Task: estimate the TASK result for Ge2BiGaSe5 [Cm].
Answer: hole mass (harmonic mean over directions) 0.400 m_e

Task: estimate the mBJ result for AlZnAsSe [R3m].
Answer: hole mass (harmonic mean over directions) 0.345 m_e

Q: What does hybrid DFT (HSE06) give for MnTiBa2O6 [Fm-3m] (remark: not the ground state; doubtful)?
A: The hole mass (harmonic mean over directions) is 1.093 m_e.

Task: estimate the DFT (r2SCAN) result for GaLaSe2 [Pm].
Answer: hole mass (harmonic mean over directions) 0.384 m_e

Task: estimate the TPSS result for B3N2Sb [R32].
Answer: hole mass (harmonic mean over directions) 1.507 m_e

Q: What does DFT (r2SCAN) give for B3PAsSb [Cm]?
A: The hole mass (harmonic mean over directions) is 0.240 m_e, the shear modulus (Hill average) is 127.1 GPa, the Young's modulus (Hill average) is 290.3 GPa, the Poisson's ratio (Hill average) is 0.142 and the Vickers hardness (empirical estimate) is 19.19 GPa.

Task: estimate the DFT (LDA) result for Sb3GaS3Se3 [R3].
Answer: hole mass (harmonic mean over directions) 2.269 m_e

Task: estimate the DFT-PBEsol result for ordered Cd0.4Zn0.6S0.6Te0.4 [Cm].
Answer: hole mass (harmonic mean over directions) 0.429 m_e

Q: What does DFT (LDA) give for Zn3AsBr3 [Pm]?
A: The hole mass (harmonic mean over directions) is 0.260 m_e.

Q: What does DFT (r2SCAN) give for Ti3N4 [C2/m]?
A: The hole mass (harmonic mean over directions) is 0.529 m_e.

Task: estimate the DFT (LDA) result for Bi2PbS4 [R-3m].
Answer: hole mass (harmonic mean over directions) 0.255 m_e, shear modulus (Hill average) 31.03 GPa, Young's modulus (Hill average) 77.14 GPa, elastic constant C11 108.1 GPa and elastic constant C12 31.03 GPa

Task: estimate the vdW-DF2 result for Zn3Be2S4Se [I-4m2].
Answer: hole mass (harmonic mean over directions) 0.430 m_e